SevenNet-0 (machine-learned potential) run on V2GaC [P63/mmc], -1.5% biaxial strain in the (0001) plane finished: E_strain = 3.788 meV atom⁻¹, average in-plane stress (tensile positive) = -3.446 GPa
EAM (force field) run on Al1 Cu2 Ti1 [Fm-3m, No. 225], -1% isotropic strain within the (110) plane finished: E_strain = 1.336 meV atom⁻¹, average in-plane stress (tensile positive) = -1.520 GPa
BEEF-vdW run on I2 Lu2 Pb1 [R-3m, No. 166], -1.5% isotropic strain within the (0001) plane finished: E_strain = 3.521 meV atom⁻¹, average in-plane stress (tensile positive) = -0.884 GPa
r2SCAN+rVV10 run on rhombohedral graphite (C) [R-3m], -3.6% biaxial strain in the (0001) plane, other dimensions held finished: E_strain = 100.5 meV atom⁻¹, average in-plane stress (tensile positive) = -55.41 GPa
r2SCAN+SOC run on Ba3CaTa2O9 [P-3m1], +1.5% shear strain between [1-100] and [11-20] finished: E_strain = 0.862 meV atom⁻¹, shear stress τ = 1.252 GPa
optB86b-vdW run on 2H-BaNiO3 [P63/mmc], -1.5% biaxial strain in the (10-10) plane finished: E_strain = 4.691 meV atom⁻¹, average in-plane stress (tensile positive) = -3.518 GPa
r²SCAN run on Ag1 Al1 O2 [P6_3/mmc, No. 194], [0001] axis strained uniaxially by +3% finished: E_strain = 14.08 meV atom⁻¹, uniaxial stress (+ tensile, − compressive) = 13.23 GPa
r²SCAN run on Br5 Cs2 Hf1 I1 [I4mm, No. 107], [110] axis strained uniaxially by +1% finished: E_strain = 0.141 meV atom⁻¹, uniaxial stress (+ tensile, − compressive) = 0.119 GPa
PBEsol run on In3GaAlN5 [R3m], -1.5% biaxial strain in the (10-10) plane finished: E_strain = 5.458 meV atom⁻¹, average in-plane stress (tensile positive) = -4.323 GPa
PBEsol run on Mg1 Pb3 Se6 Sn2 [P3m1, No. 156], sheared by +1.8% between the [11-20] and [1-100] axes finished: E_strain = 0.771 meV atom⁻¹, shear stress τ = 0.520 GPa
r²SCAN run on polar orthorhombic HfO2 [Pca2_1, No. 29], [001] axis strained uniaxially by -3% finished: E_strain = 11.46 meV atom⁻¹, uniaxial stress (+ tensile, − compressive) = -10.64 GPa
MS1 run on Ir1 Na1 Te2 [P6_3/mmc, No. 194], +1.5% isotropic strain within the (0001) plane finished: E_strain = 4.544 meV atom⁻¹, average in-plane stress (tensile positive) = 1.959 GPa